Simulation summary

Compound, Space group, Functional, Density [g cm⁻³], Signed distance to the hull of all other phases (positive above) [meV atom⁻¹], Density of states at the Fermi energy [per eV per atom]
PrHfPd6, P4/mmm, r²SCAN, 11.70, -2, 0.18